{"compound": "CuAu-I ordered InGaAs2", "space_group": "P-4m2, No. 115", "system": "nearest-neighbor Be_Ga–Vac_As pair, In/Ga ordered on alternating (001) planes (real alloy mostly random), charge state +2, Cs symmetry", "method": "HSE06 at r2SCAN's lattice", "mean distance from Be to 3 As neighbours (for the defect's Be, 64-site cell, one k-point) [Å]": 2.229}